Calculated properties

When gallium incorporated on the zinc sublattice in Zn6CuPtBa2 (space group R-3m) (substitution level 1/18) is calculated with r²SCAN, the length of lattice vector a is 6.628 angstrom, the unit-cell parameter c is 17.25 angstrom, the mean distance between the dopant and its 6 nearest neighbours is 2.676 angstrom and the relative variation of the volume per atom is 0.051 %.
When Ga5AlIn2P6Sb2 (space group Pm) is calculated with HSE, the calculated bandgap energy is 0.40 eV.
We ran HSE on iridium incorporated on the copper sublattice in Al3Cu2 (space group P-3m1) (substitution level 1/12) (remark: doubtful) and found that its substitution energy is -3.04 eV.
When gallium incorporated on the silicon sublattice in CsCl-type iron monosilicide (substitution level 1/16) is calculated with r2SCAN+rVV10, the DOS within ~0.4 eV of EF is 0.151 states/eV per atom.
When the (11-20) GaPt2Y surface (space group P6_3/mmc) (slab thickness = 10.8 Å) is calculated with GGA-PBEsol, the DOS within ~0.2 eV of EF is 0.456 states/eV per atom.
We ran CAM-B3LYP on gadolinium incorporated on the strontium sublattice in Sr2SnO4 (distrontium stannate) (space group P4_2/ncm) (substitution level 1/8) (remark: doubtful) and found that its cell spin magnetic moment is 7 μ_B and its largest local spin magnetic moment μ_spin is 6.853 μ_B.
When ZnCd5S4Se2 (space group Pmm2) is calculated with HSE, the length of lattice vector a is 4.154 angstrom, the cell length b is 12.54 angstrom, the unit-cell parameter c is 5.903 angstrom, the ρ is 4.932 g cm⁻³, the mean NN distance is 2.512 angstrom and the mean Se–neighbor distance (4 nearest neighbors) is 2.599 angstrom.
We ran r²SCAN on bismuth incorporated on the tellurium sublattice (site 2 of 3) in Cd3Mg2Se2Te3 (space group Cm) (substitution level 1/9) and found that its length of lattice vector a is 14.97 angstrom, its cell length b is 4.381 angstrom, its unit-cell parameter c is 11.06 angstrom, its mean distance between the dopant and its 4 nearest neighbours is 2.849 angstrom and its relative variation of the volume per atom is 0.265 %.
We ran vdW-DF2 on the (11-20) surface of B4PAsSb2 (space group R3m) (3.5 Å film) (remark: doubtful: it includes the strain energy of another functional's geometry) and found that its surface energy γ is 0.58 J/m².
When the (100) Zn3Au2Sc2 surface (space group C2/m) (slab thickness = 8.8 Å) is calculated with r2SCAN+rVV10, the surface energy γ is 1.61 J/m².
When the (010) Al5NAs4 surface (space group Cm) (slab thickness = 5.8 Å) is calculated with r2SCAN+D4, the conduction band minimum below the vacuum level is 4.70 eV.
When a neutral tellurium vacancy (site 3 of 7) in ordered WS0.25Te1.75 (space group P3m1) (supercell size: 36 atoms) is calculated with GGA-PBEsol, the cell spin magnetic moment is 0.000 μ_B and the largest local spin magnetic moment μ_spin is 0.000 μ_B.
We ran HSE on calcium incorporated on the strontium sublattice in Sn3PdSr (space group I4mm) (substitution level 1/5) (remark: doubtful: it includes the strain energy of another functional's geometry) and found that its substitution energy is 0.50 eV.
We ran PET-OMAD-S+D3(BJ) (machine-learned potential) on the (100) TlCs2Cl5 surface (space group I4mm) (slab thickness = 7.7 Å) and found that its surface energy γ is 0.20 J/m².
We ran AM05 on Bi2Ag3CuO6 (space group Pc) and found that its average electron effective mass is 1.71 m_e.
We ran r²SCAN on zirconium incorporated on the calcium sublattice in Sn4Cu3AgCa2 (space group C222) (substitution level 1/6) and found that its length of lattice vector a is 6.179 angstrom, its cell length b is 6.222 angstrom, its unit-cell parameter c is 11.17 angstrom, its mean distance between the dopant and its 16 nearest neighbours is 3.438 angstrom and its relative variation of the volume per atom is -1.293 %.
When Au3TaS4 (space group P-43m) is calculated with HSE, the longitudinal acoustic velocity (polycrystalline average) is 2.931 km s⁻¹, the transverse sound velocity vt of the polycrystalline aggregate is 1.647 km s⁻¹ and the ΘD (elastic) is 183.0 K.
We ran LDA on neutral interstitial calcium in Sn3Ca4GeN8 (space group R-3m) (32-atom cell, μi = μi(pure element)) (remark: doubtful: it includes the strain energy of another functional's geometry) and found that its E_form is 4.40 eV.
We ran rev-vdW-DF2 on a neutral copper vacancy (site 3 of 5) in BiSn5Cu5Au (space group P1) (24-atom cell, μi = μi(pure element)) (remark: doubtful: it includes the strain energy of another functional's geometry) and found that its E_form is 0.17 eV.
When Rh3Ni3MnTa (space group Amm2) is calculated with r²SCAN, the enthalpy of formation is -0.36 eV per atom.
When LaAlB2O6 (space group R-3) is calculated with SevenNet-0+D3(BJ) (machine-learned potential), the enthalpy of formation is -3.02 eV per atom.
When the (10-10) InSbSe2 surface (space group R-3m) (slab thickness = 4.8 Å) is calculated with LDA, the vacuum work function is 4.73 eV.
We ran WC on arsenic incorporated on the tellurium sublattice in GaAgSeTe (space group I2_12_12_1) (substitution level 1/8) (remark: doubtful: it includes the strain energy of another functional's geometry) and found that its substitution energy is 0.85 eV.
When Ca substituting for Y in Sr3YRhO6 (space group R-3c) (1 in 4) is calculated with GGA-PBEsol, the calculated max. energy gap near EF is 2.150 eV and the calculated occupied-unoccupied gap is 0.000 eV.
When a neutral Zr vacancy in ZrBi (space group P213) (32-atom cell, Zr-rich) is calculated with LDA (remark: doubtful: it includes the strain energy of another functional's geometry), the E_form is 2.15 eV.
When InCd5Pd2 (space group P3m1) is calculated with GGA-PBEsol (remark: doubtful: the cell and its end members may not have kept one structure), the excess enthalpy over a mechanical mixture of Cmcm PdIn3 and Cmcm PdCd3 is -13.52 meV/atom.
When a neutral platinum vacancy (site 1 of 5) in Pd7Pt5 (space group Cm) (supercell size: 36 atoms) is calculated with HSE, the DOS within ~0.4 eV of EF is 1.155 states/eV per atom.
We ran HSE06@PBE on a 2D form of Pb4S2TeSe and found that its calculated bandgap energy is 1.73 eV.
We ran PBE0 on a neutral As vacancy (site 1 of 3) in Ga3NAs2 (space group Pmm2) (24-atom cell) and found that its calculated max. energy gap near EF is 0.243 eV and its calculated occupied-unoccupied gap is 0.000 eV.
We ran r2SCAN+SOC on GaZn8Ag4 (space group Pmm2) and found that its DOS within ~0.4 eV of EF is 0.259 states/eV per atom.
When a neutral hafnium vacancy in TiHfSb (space group P4/nmm) (supercell size: 24 atoms) is calculated with v2-sregTM, the DOS within ~0.4 eV of EF is 0.734 states/eV per atom.
When neutral cadmium on the tellurium site (site 1 of 6) in Zn3Hg2CdTe6 (space group Pm) (supercell size: 24 atoms) is calculated with r²SCAN, the mean outward relaxation of the nearest neighbours around the defect is -0.073 angstrom and the max. displacement of host atoms is 1.571 angstrom.